Within PET-OMAD-S+D3(BJ) (machine-learned potential), SnZrSSe3 (P21/m, #11) is found to have a lowest optical phonon at the zone centre (negative if imaginary) of 40.48 cm⁻¹.
CoPdFe6Pt2Ni6 (Cm, #8) was studied in HSE, where its calculated band gap equals 0.00 eV.
Within HSE, Cs2SnCl5Br (I4mm) (on the lattice of Cs2GeCl5Br) (remark: doubtful) is found to have a hole mass (harmonic mean over directions) of 1.478 m_e.
Ca4TaNbO9 (P3c1, #158) was studied in r²SCAN, where its energy of formation equals -3.31 eV/atom.
Mo2GeSe6 (C2/m, #12) (on the lattice of Mo2PtSe6) was studied in rev-vdW-DF2, where its density of states within about 0.2 eV of the Fermi level equals 0.334 states/eV per atom.
Within r²SCAN, Sc4RuCo (P4/mmm, #123) (+1% biaxial strain in the (001) plane) is found to have a density of states within about 0.2 eV of the Fermi level of 0.374 states/eV per atom, a spin polarisation near the Fermi level of 62.86 % and a largest spin moment on one atom of 1.345 μB.
Within r²SCAN, LaO2 (C2/m, #12) is found to have an energy of formation of -3.22 eV/atom.
Within SevenNet-l3i5 (machine-learned potential), Zr4C2NO (P-1, #2) is found to have a shear modulus (Hill average) of 108.4 GPa, a Young's modulus (Hill average) of 281.3 GPa, a highest zone-centre vibration of the computed cell of 632.7 cm⁻¹, an energy relative to the Cmmm order of -7.630 meV/atom, a Poisson's ratio (Hill average) of 0.297 and a longitudinal speed of sound in a polycrystal of 7.416 km/s.